AgAl5Cu4 in Cm, #8, neutral Al antisite on the Cu site (Al_Cu) (next to 7 Al and 4 Cu), 30-atom cell, from the pure elements; PBE (remark: doubtful: it includes the strain energy of another functional's geometry); ΔEf: 1.2 eV